rhombohedral mercury zirconium nitride (HgZrN2) (R-3m); PBE (remark: doubtful: the gap is so narrow that the bands may be inverted); hole effective mass mh* harmonically averaged over directions: 0.567 m_e
27R-SiC (R3m); AM05; hole effective mass mh* harmonically averaged over directions: 0.621 m_e; vs measured: SiC (α, P63mc): hole mass = 1 m_e (weighted average)
trigonal lanthanum yttrium lutetium oxide (La2YLuO6) (P3m1), +1% [0001] uniaxial strain, lateral dimensions fixed; AM05; hole effective mass mh* harmonically averaged over directions: 1.116 m_e
SnSiO4 (F-43m); PBEsol (remark: doubtful); hole effective mass mh* harmonically averaged over directions: 2.511 m_e